{"compound": "O3PtSr(100) surface", "space_group": "Pnma", "method": "r2SCAN", "specific surface energy [J/m²]": 1.39}
{"compound": "TiGeF6", "space_group": "P1", "system": "(01-1) surface", "method": "r2SCAN", "specific surface energy [J/m²]": 0.22}